When monoclinic Cd2RbCsP2 in C2/m is calculated with DFT-PBEsol, the volume is 30.5 Å³ per atom. When monoclinic Sn4Ni2Co in C2/m is calculated with PET-OMat-S (machine-learned potential), the volume is 18.1 Å³ per atom.